Computed values

[WC] ordered Sc0.5Al0.5N (P-4m2), +2% (001) biaxial strain: energy difference ΔE with respect to the unstrained lattice = 4.649 meV/atom, average in-plane stress (σxx + σyy)/2 (tensile > 0) = 2.833 GPa
[HSE] tantalum zirconium nitride Ta2ZrN3 (Ima2), in the unit cell of Ta2NbN3: computed band gap = 0.0 eV
[r²SCAN] intermetallic Ru3Rh (P63/mmc): atomic volume = 14 Å³ per atom
[TASK] ScRuCo2C (P4/mmm): density of states N(E) averaged over approximately EF ± 0.2 eV = 0.405 states/eV per atom, spin polarization P close to the Fermi level = -14.48 %, maximum site-projected spin moment = 0.937 μ_B
[r²SCAN] titanium silver boride TiAgB (Cmcm): density of states N(E) averaged over approximately EF ± 0.2 eV = 0.396 states/eV per atom
[GGA-PBEsol] hafnium tin sulfide HfSnS4 (I-4): bulk modulus B = 11 GPa
[r²SCAN] intermetallic Ta4Nb2Mo (Cmmm): mean Mo–neighbor distance (4 nearest neighbors) = 2.583 Å
[rMS-RPBEl] Cs4Au2SbP (Amm2): computed band gap = 1.3 eV
[PET-OMat-S (machine-learned potential)] In3Al3NP5 (P3m1), at 3 GPa: atomic volume = 21 Å³ per atom
[LDA] wurtzite-derived Zn2PN3, +2% strain applied along the [100] axis: energy difference ΔE with respect to the unstrained lattice = 3.553 meV/atom, applied uniaxial stress (σ > 0 for tension) = 5.516 GPa
[mBEEF] cesium gold bromide Cs3AuBr2 (I4/mmm): formation enthalpy = -1.6 eV per atom
[LDA] strontium calcium gold nitride SrCa2AuN (P4/mmm): density of states N(E) averaged over approximately EF ± 0.2 eV = 0.526 states/eV per atom
[DD-r²SCANH] titanium rhodium arsenide TiRhAs (F-43m): computed band gap = 1.4 eV
[AM05] intermetallic FeIr7 (Fm-3m) (remark: not the ground state; doubtful): density of states N(E) averaged over approximately EF ± 0.2 eV = 1.077 states/eV per atom
[DD-r²SCANH+SOC] yttrium aluminum oxide YAlO3 (Imma), uniaxial strain ∥ [100]: -3%, transverse dimensions constant: computed band gap = 7.2 eV
[r²SCAN+D3(BJ)] potassium silver oxide KAgO2 (C2/c): total (electronic + ionic) dielectric constant = 6
[GGA-PBEsol] Zn6S2Te3Se (P1): highest Γ-point phonon frequency of the simulation cell = 303.9 1/cm, enthalpy of mixing ΔH_mix from the Cc end members Zn3SSe2 and Zn3STe2 = 6.984 meV/atom, hole effective mass (harmonic mean over directions) = 0.254 mₑ
[HSE] VSiC2 (Pmn21), in the unit cell of WSiC2: computed band gap = 0.0 eV
[GGA-PBEsol] intermetallic Ti2WCu (P4/mmm): density of states N(E) averaged over approximately EF ± 0.2 eV = 0.961 states/eV per atom, ⟨vF⟩ = 3.319 10⁵ m/s, GH = 59.59 GPa, polycrystalline Young's modulus (Hill) = 159.5 GPa, second-order elastic constant C11 = 242.6 GPa, second-order elastic constant C12 = 154.3 GPa
[PET-MAD-S 1.6 (machine-learned potential)] intermetallic Nb2RuMo (C2/m): lowest optical phonon frequency at Γ (imaginary shown as negative) = 96.00 1/cm
[GGA-PBEsol] CuAlGaS3Br (Cm) (remark: doubtful): hole effective mass (harmonic mean over directions) = 0.934 mₑ
[PET-OMat-S+D3(BJ) (machine-learned potential)] Hg3ZnS2Te2 (Pmm2), -2.4% (001) biaxial strain: atomic volume = 28 Å³ per atom
[GGA-PBEsol] cadmium zinc selenide CdZn2Se3 (P3m1), at 1.5 gigapascals (remark: without LO-TO splitting): highest optical phonon frequency at Γ = 234 1/cm
[r²SCAN+D3(BJ)] ordered Cd0.5Mg0.5S (Pmn21): total (electronic + ionic) dielectric constant = 7
[SevenNet-0 (machine-learned potential)] Ga2Al4P5As (P3m1): bulk modulus B = 78 GPa
[BEEF-vdW] K2NiF4-type Ca2SiO4, +1% (100) biaxial strain (remark: without LO-TO splitting): highest optical phonon frequency at Γ = 700 1/cm
[GGA-PBEsol] LuAsTe (P4/nmm): formation enthalpy = -1.1 eV per atom
[SevenNet-l3i5 (machine-learned potential)] SnGeSiO6 (P312): formation enthalpy = -1.9 eV per atom
[r²SCAN] Na2CaSnSTe3 (Cm), +1% (100) biaxial strain: computed band gap = 1.4 eV
[SCAN+rVV10] Cd2HgSeTe2 (P1): atomic volume = 32 Å³ per atom
[r²SCAN+rVV10] Ta3W2Cu (P4/mmm): density of states N(E) averaged over approximately EF ± 0.2 eV = 0.913 states/eV per atom
[BEEF-vdW] intermetallic Zr3CoNi2Ga3 (P-62m): density of states N(E) averaged over approximately EF ± 0.2 eV = 0.683 states/eV per atom